{"formula": "AlB2-type Ga2Ba", "case": "compare: elements", "xc": "RPBE", "RPBE band gap [eV]": 0.00}
{"formula": "PtLaGe", "sg": "I4_1md", "case": "compare: elements", "lab value": "band gap 0 eV (tI12 (LaPtSi type), a metal, no gap)", "xc": "RPBE", "RPBE band gap [eV]": 0.00}